C₂H₃N₃S (P2₁/c) / r2SCAN+rVV10 / largest phonon frequency in the Brillouin zone: 3401 1/cm / highest longitudinal-optic mode frequency at the Brillouin zone centre: 3401 1/cm / arithmetic mean of the phonon frequencies: 996 1/cm / Debye temperature from the mean lattice vibrational frequency: 1911 K / max. phononic bandgap width: 1499 1/cm / E_ZPE: 185.2 meV per atom